Al3PAs2 in P-3m1 by PET-OMat-S (machine-learned potential) -> formation energy from the elements -0.24 eV atom⁻¹
Hf$_{4}$TiSe$_{8}$Te$_{2}$ in No. 156 by vdW-DF-C09 (remark: doubtful: it includes the strain energy of another functional's geometry) -> formation energy from the elements -1.23 eV atom⁻¹
RaAgSH in No. 129 by GGA-PBEsol -> formation energy from the elements -0.74 eV atom⁻¹
Al$_{2}$Te$_{2}$S$_{3}$ in No. 12 by PBEsol+D3 (remark: doubtful: it relaxed to a cell whose proportions differ from the given one's by over 8%) -> formation energy from the elements -0.61 eV atom⁻¹